DFT results

rVV10 run on ZnSbO2F (No. 11) (remark: without LO-TO splitting) finished: highest optical phonon frequency at Γ = 607 cm⁻¹
r2SCAN meta-GGA run on Li7TaO6 (No. 146), (0001) biaxial strain, ε = +1.2% (remark: without LO-TO splitting) finished: highest optical phonon frequency at Γ = 747 cm⁻¹
HSEsol run on MgCdSn2P2As2 (No. 1) (remark: without LO-TO splitting) finished: highest optical phonon frequency at Γ = 363 cm⁻¹
PET-OMAD-S (machine-learned potential) run on CdWN2 (No. 194) (remark: without LO-TO splitting) finished: highest optical phonon frequency at Γ = 686 cm⁻¹
DFT-LDA run on MgAgCl3 (R-3), +4.5% biaxial strain in the (0001) plane (remark: without LO-TO splitting) finished: highest optical phonon frequency at Γ = 278 cm⁻¹
PET-MAD-S 1.6 (machine-learned potential) run on Zn3Cd3SeTe5 (No. 156) (remark: without LO-TO splitting) finished: highest optical phonon frequency at Γ = 202 cm⁻¹
DFT (PBEsol) run on WC-type zirconium monotelluride, (10-10) biaxial strain, ε = +0.8% (remark: without LO-TO splitting) finished: highest optical phonon frequency at Γ = 205 cm⁻¹
r2SCAN meta-GGA run on SiGe7 (No. 121) (remark: without LO-TO splitting) finished: highest optical phonon frequency at Γ = 389 cm⁻¹